Calculated properties

We ran r²SCAN + T-matrix and Boltzmann transport on iron at an interstitial site in wurtzite ZnO (charge +3, 5 unpaired electrons, no free-carrier scattering, 1e20 defects/cm³) (remark: this method missed its lab check on dopants that give free carriers; the defect's scattering is probably a little low; leaves out scattering by the defect's spin or reorientation) and found that its avg. phonon-defect relaxation rate 1/τ_def (f = 1.5 THz) is 64 ns⁻¹, its avg. phonon-defect relaxation rate 1/τ_def (f = 2 THz) is 130 ns⁻¹, its avg. phonon-defect relaxation rate 1/τ_def (f = 3 THz) is 120 ns⁻¹ and its avg. phonon-defect relaxation rate 1/τ_def (f = 4 THz) is 140 ns⁻¹.
We ran PBEsol (partly with r²SCAN force constants) + T-matrix and Boltzmann transport on Li on Ga's site in ZnInGaO4 (space group R3m) (ordered model, charge -2, no free-carrier scattering, 1e20 defects/cm³) (remark: the same calculation in r2SCAN missed its lab check on dopants that give free carriers; the defect's scattering is probably a little low; the real, disordered material conducts heat much less well) and found that its avg. phonon-defect relaxation rate 1/τ_def (f = 1.5 THz) is 4.3 ns⁻¹ and its avg. phonon-defect relaxation rate 1/τ_def (f = 3 THz) is 23 ns⁻¹.
When phosphorus at an interstitial site in zinc-blende SiC (charge +1, no free-carrier scattering, 1e20 defects/cm³) is calculated with PBEsol (partly with r²SCAN force constants) + T-matrix and Boltzmann transport (remark: the same calculation in r2SCAN missed its lab check on dopants that give free carriers; the defect's scattering is probably a little low; from a small supercell, whose images affect the defect strongly), the avg. phonon-defect relaxation rate 1/τ_def (f = 2 THz) is 0.88 ns⁻¹, the avg. phonon-defect relaxation rate 1/τ_def (f = 3 THz) is 6.6 ns⁻¹, the avg. phonon-defect relaxation rate 1/τ_def (f = 4 THz) is 46 ns⁻¹, the avg. phonon-defect relaxation rate 1/τ_def (f = 6 THz) is 330 ns⁻¹, the avg. phonon-defect relaxation rate 1/τ_def (f = 8 THz) is 210 ns⁻¹ and the avg. phonon-defect relaxation rate 1/τ_def (f = 12 THz) is 140 ns⁻¹.
We ran HSE06 (partly with r²SCAN force constants) + T-matrix and Boltzmann transport on manganese at an interstitial site in sapphire (Al2O3) (charge +3, 2 unpaired electrons, no free-carrier scattering, 1e20 defects/cm³) (remark: the same calculation in r2SCAN missed its lab check on dopants that give free carriers; the defect's scattering is probably a little low; leaves out scattering by the defect's spin or reorientation) and found that its avg. phonon-defect relaxation rate 1/τ_def (f = 2 THz) is 2.7 ns⁻¹, its avg. phonon-defect relaxation rate 1/τ_def (f = 3 THz) is 14 ns⁻¹, its avg. phonon-defect relaxation rate 1/τ_def (f = 4 THz) is 48 ns⁻¹, its avg. phonon-defect relaxation rate 1/τ_def (f = 6 THz) is 310 ns⁻¹, its avg. phonon-defect relaxation rate 1/τ_def (f = 8 THz) is 240 ns⁻¹ and its avg. phonon-defect relaxation rate 1/τ_def (f = 12 THz) is 250 ns⁻¹.